AlOs [No. 221], Ti diffusion via vacancies, starting from Ti on Os's site and a vacancy of Os, whose lowest pair has Ti moved to Al's site
functional: DFT-r2SCAN
remark: this method missed its lab check; an upper bound
diffusion activation energy at constant vacancy concentration: 2.61 eV

amorphous SiO2 with 4.1 F per nm², etch step (*O)2SiF2 + F(g) → (*O)SiF3 + *O• (F• breaking the Si-O back bond, from the Si side), at a site where one Si atom starts bonded to F at 1.56, F at 1.58, O at 1.60, O at 1.61 Å, 1.45 nm² cell
functional: HSE06-D3(BJ)//r²SCAN+rVV10
remark: not checked against measurements; one patch of a glass that a learned potential made; one site of one small amorphous model; the surface is metastable, as it has a lower form
ΔE_ads before reaction (negative if bound): -0.16 eV
energy of reaction, separated reactants to product: -0.33 eV
reaction energy from the separated reactants to the product, at the best site found: -0.76 eV